First-principles data

Zr2TiCo3Cu6 (space group Fmmm) by GAM => N(E) within ~0.4 eV of EF 0.386 states/eV per atom
CaCuCl4 (space group I4/mcm) by optPBE-vdW => N(E) within ~0.4 eV of EF 0.224 states/eV per atom, spin polarization near the Fermi level -3.75 %, highest spin moment of any atom 0.476 μ_B
URe2 (space group Cmcm) by HSE06 => N(E) within ~0.4 eV of EF 0.956 states/eV per atom
Hf5MoC4N2 (space group C2/m) by PBEsol => N(E) within ~0.4 eV of EF 0.263 states/eV per atom
TaW3S7Se (space group P3m1) by rev-vdW-DF2 => N(E) within ~0.4 eV of EF 0.200 states/eV per atom
Cs2FeF6 (space group P-3m1), treated as non-magnetic by AM05 => N(E) within ~0.4 eV of EF 0.927 states/eV per atom
NbSn2PtTe7Se (space group Pm), -2.25% uniaxial strain along [001] by r2SCAN => N(E) within ~0.4 eV of EF 0.491 states/eV per atom
MnRhCoAl (space group P-43m) by PBEsol+SOC => N(E) within ~0.4 eV of EF 0.677 states/eV per atom, highest spin moment of any atom 3.233 μ_B, magnitude of the largest atomic orbital magnetic moment 0.023 μ_B, total-energy difference E − E(ordered F-43m) 43.82 meV atom⁻¹
Mo2Se3Te (space group P-1), P-1 order with 41% unlike pairs by HSE06+D3(BJ) => N(E) within ~0.4 eV of EF 0.155 states/eV per atom
SrCuTeO6 (space group P312) by BEEF-vdW => N(E) within ~0.4 eV of EF 0.392 states/eV per atom, spin polarization near the Fermi level 45.48 %, highest spin moment of any atom 0.385 μ_B
NbPt4Se8Te2 (space group P3m1), at a pressure of 0.5 GPa by HSE06+D3(BJ) => N(E) within ~0.4 eV of EF 0.265 states/eV per atom
CuAuLi8 (space group I41/a), +1% biaxial strain in the (001) plane, other dimensions held by r2SCAN+SOC => N(E) within ~0.4 eV of EF 0.342 states/eV per atom
Fe3AlGe2 (space group P6/mmm), treated as non-magnetic by r2SCAN => N(E) within ~0.4 eV of EF 1.530 states/eV per atom, energy relative to the ferromagnetically initialized state 634.0 meV per Fe atom
BiAsTe (space group Pnma), fixed BiAsSe cell by PBEsol => N(E) within ~0.4 eV of EF 0.196 states/eV per atom
Ba4Hf3Te10 (space group I4/mmm) by PBEsol => N(E) within ~0.4 eV of EF 0.201 states/eV per atom
MgZr2Pt9 (space group P4/mmm), biaxially strained by +2% in the (110) plane by PBEsol => N(E) within ~0.4 eV of EF 0.545 states/eV per atom, elastic strain energy 15.87 meV atom⁻¹, avg. in-plane stress (+ = tension) 7.927 GPa